Computed values

Task: estimate the r2SCAN meta-GGA result for Tb$_2$RuIn (Fm$\bar{3}$m).
Answer: density 9.67 g/cm³, energy above competing phases 134 meV/atom and states at Fermi level 0.52 per eV per atom

Task: estimate the r2SCAN meta-GGA result for YAg$_2$Tl (Fm$\bar{3}$m).
Answer: density 9.84 g/cm³, cohesive energy 3.25 eV/atom and states at Fermi level 0.31 per eV per atom

Q: What does r²SCAN+rVV10 give for CaIn7N2 (P-3m1)?
A: The density is 6.79 g/cm³, the energy above competing phases is 45 meV/atom, the cohesive energy is 3.30 eV/atom and the states at Fermi level is 0.22 per eV per atom.

Q: What does r²SCAN+rVV10 give for Ti$_2$AlB$_2$ (P$\bar{6}$m2)?
A: The density is 4.01 g/cm³, the energy above competing phases is 20 meV/atom, the cohesive energy is 6.07 eV/atom and the states at Fermi level is 0.30 per eV per atom.

Q: What does DFT-LDA give for BaMgBi$_2$ (I4/mmm)?
A: The density is 7.52 g/cm³ and the states at Fermi level is 0.21 per eV per atom.

Q: What does r²SCAN+rVV10 give for Ag$_2$CdTeI$_2$ (Pmn2$_1$)?
A: The density is 5.68 g/cm³ and the cohesive energy is 2.51 eV/atom.

Q: What does r²SCAN+rVV10 give for AgTe2Tm (#164)?
A: The density is 7.93 g/cm³ and the energy above competing phases is 8 meV/atom.
In the lab, AgTe2Tm (trigonal, CuScS2 type, P3m1) shows a density of 7.93 g/cm³ (X-ray).

Q: What does r2SCAN meta-GGA give for NaSn2As3 (P-3m1)?
A: The density is 5.54 g/cm³, the energy above competing phases is 100 meV/atom, the cohesive energy is 2.86 eV/atom and the states at Fermi level is 0.53 per eV per atom.

Task: estimate the r2SCAN meta-GGA result for Na$_3$BeF$_5$ (P4/nmm).
Answer: density 2.61 g/cm³, energy above competing phases 8 meV/atom and cohesive energy 4.45 eV/atom

Task: estimate the rev-vdW-DF2 result for Lu$_2$(NO$_2$)Cl$_5$ (Cm).
Answer: density 3.81 g/cm³ and energy above competing phases 117 meV/atom

Q: What does r2SCAN meta-GGA give for Re$_2$Al (I4/mmm)?
A: The density is 15.56 g/cm³, the energy above competing phases is -61 meV/atom and the states at Fermi level is 0.46 per eV per atom.

Q: What does r2SCAN meta-GGA give for YIr$_4$Cd (F$\bar{4}$3m)?
A: The density is 15.50 g/cm³, the cohesive energy is 6.03 eV/atom and the states at Fermi level is 1.00 per eV per atom.

Task: estimate the r2SCAN meta-GGA result for HfZr2Co (Cmcm).
Answer: density 8.87 g/cm³, energy above competing phases 61 meV/atom, cohesive energy 5.76 eV/atom and states at Fermi level 0.79 per eV per atom

Q: What does r²SCAN+rVV10 give for Pb$_3$IBrF$_4$ (I4mm)?
A: The density is 7.70 g/cm³, the energy above competing phases is 13 meV/atom and the cohesive energy is 3.80 eV/atom.

Task: estimate the r2SCAN meta-GGA result for B$_2$S$_3$ (Cm).
Answer: density 1.52 g/cm³, energy above competing phases -33 meV/atom and cohesive energy 4.75 eV/atom
In the lab, B2S3 (amorphous, vitreous) shows a density of 1.55 g/cm³. In the lab, B2S3 (phase not stated) shows a cohesive energy of 4.4 eV per atom (heats of formation).

Q: What does r2SCAN meta-GGA give for Li2CdZnP2 (P-4m2)?
A: The density is 4.10 g/cm³, the energy above competing phases is 12 meV/atom and the cohesive energy is 2.68 eV/atom.

Task: estimate the r²SCAN+rVV10 result for Rb$_4$Ga$_4$SiBr$_{12}$ (R3).
Answer: density 3.59 g/cm³ and cohesive energy 3.07 eV/atom

Task: estimate the r2SCAN meta-GGA result for Li$_2$BC (R$\bar{3}$m).
Answer: density 1.52 g/cm³, cohesive energy 4.56 eV/atom and states at Fermi level 0.128 per eV per atom

Task: estimate the r2SCAN meta-GGA result for Lu$_5$YPd$_4$ (P4/mmm).
Answer: density 10.32 g/cm³, energy above competing phases 40 meV/atom, cohesive energy 4.93 eV/atom and states at Fermi level 0.66 per eV per atom

Q: What does r2SCAN meta-GGA give for B2 ScAl (Pm$\bar{3}$m)?
A: The density is 3.12 g/cm³, the energy above competing phases is 7 meV/atom and the states at Fermi level is 0.36 per eV per atom.

Task: estimate the r2SCAN meta-GGA result for YRhGeH (P$\bar{6}$m2).
Answer: density 7.36 g/cm³, cohesive energy 4.77 eV/atom and states at Fermi level 0.453 per eV per atom

Task: estimate the r²SCAN+rVV10 result for Li$_2$SnGeS$_4$ (Cm).
Answer: density 3.28 g/cm³ and cohesive energy 3.77 eV/atom

Q: What does r²SCAN+rVV10 give for RhIrI$_4$Cl$_2$ (C2)?
A: The density is 5.97 g/cm³, the energy above competing phases is 24 meV/atom and the cohesive energy is 3.18 eV/atom.

Task: estimate the r2SCAN meta-GGA result for Lu$_2$In (P6$_3$/mmc).
Answer: density 9.91 g/cm³, energy above competing phases -10 meV/atom, cohesive energy 4.10 eV/atom and states at Fermi level 0.93 per eV per atom

Task: estimate the r2SCAN meta-GGA result for BaGaSbO (P6$_3$mc).
Answer: density 5.48 g/cm³, energy above competing phases -62 meV/atom and cohesive energy 4.23 eV/atom

Q: What does r2SCAN meta-GGA give for LiPdTl2 (#123)?
A: The density is 10.96 g/cm³, the cohesive energy is 2.69 eV/atom and the states at Fermi level is 0.323 per eV per atom.

Q: What does r2SCAN meta-GGA give for CaCdH (P4/nmm)?
A: The density is 4.37 g/cm³, the energy above competing phases is 54 meV/atom, the cohesive energy is 2.30 eV/atom and the states at Fermi level is 0.31 per eV per atom.

Q: What does DFT-LDA give for SnO$_2$ (P2/m)?
A: The density is 6.65 g/cm³.
In experiments on SnO2 (cassiterite, P42/mnm), the density is 6.8 g/cm³ (natural mineral, specific gravity).

Task: estimate the r²SCAN+rVV10 result for Ca$_2$NF (R$\bar{3}$m).
Answer: density 3.11 g/cm³, energy above competing phases -79 meV/atom and cohesive energy 4.84 eV/atom

Task: estimate the r2SCAN meta-GGA result for KIn(OH)4 (I-4).
Answer: density 2.50 g/cm³, energy above competing phases 118 meV/atom and cohesive energy 3.69 eV/atom

Q: What does DFT (PBE) give for Pb$_2$InSnTe$_4$ (R$\bar{3}$m)?
A: The density is 7.15 g/cm³, the energy above competing phases is 36 meV/atom, the cohesive energy is 2.96 eV/atom and the states at Fermi level is 0.45 per eV per atom.

Task: estimate the DFT (PBEsol) result for Na$_3$Li$_4$Zn$_3$Cl$_{13}$ (P6$_3$).
Answer: density 2.32 g/cm³